Compound; Space group; Method; Remark; Highest Γ-point phonon frequency [1/cm]
CoMoRuTi3; P4mm; MACE-MPA-0 (machine-learned potential); without LO-TO splitting; 293